DFT results

1. Ni₅Sn in R32, no. 155, neutral nickel-site vacancy (V_{Ni}) (next to 9 Ni and 3 Sn), supercell of 24 atoms: HSE12 (remark: doubtful: the cells may be in different spin or electronic states, so their differences needn't come from the stated change) D(E) averaged from about 0.4 eV below to about 0.4 eV above E_F 0.232 states/eV per atom, electron spin polarization in an energy window around E_F -16.38 %, net spin magnetisation per cell 15.38 μB, maximum local spin moment 0.975 μB
2. Ti₃In in Pm-3n, no. 223, neutral titanium-site vacancy (V_{Ti}), supercell of 32 atoms: r2SCAN+SOC D(E) averaged from about 0.4 eV below to about 0.4 eV above E_F 1.290 states/eV per atom
3. Ca3Co4Si4 in I-42m, Sb substituting for Si, 1 in 12: hybrid DFT (HSE06) D(E) averaged from about 0.4 eV below to about 0.4 eV above E_F 0.398 states/eV per atom
4. LaThPt₄Si₄ in C2/m, no. 12, neutral interstitial oxygen atom (Oᵢ), supercell of 30 atoms: DFT (PBEsol) D(E) averaged from about 0.4 eV below to about 0.4 eV above E_F 0.473 states/eV per atom
5. PdSe in P4₂/mmc, no. 131, arsenic on the selenium site (As_{Se}), doped with 12.5% arsenic: MS-B86bl D(E) averaged from about 0.4 eV below to about 0.4 eV above E_F 0.513 states/eV per atom
6. Mn₂Ge in P6₃/mmc, no. 194, gallium on the manganese site (Ga_{Mn}) (11-fold site), on 1 of 24 sublattice sites: DFT (r2SCAN) D(E) averaged from about 0.4 eV below to about 0.4 eV above E_F 0.553 states/eV per atom, electron spin polarization in an energy window around E_F -27.70 %, net spin magnetisation per cell 74.44 μB, maximum local spin moment 3.571 μB
7. NbMnIrAl in F-43m, no. 216, gallium on the aluminum site (Ga_{Al}), doped with 25% gallium: PBEsol+SOC (remark: doubtful: the average over energy may be far from the value at the Fermi level itself, and can even change the other way) D(E) averaged from about 0.4 eV below to about 0.4 eV above E_F 0.301 states/eV per atom
8. CaAu₅ in P6/mmm, no. 191, palladium on the gold site (Pd_{Au}) (8-fold site), on 1 of 30 sublattice sites: DFT (PBEsol) (remark: doubtful) D(E) averaged from about 0.4 eV below to about 0.4 eV above E_F 0.337 states/eV per atom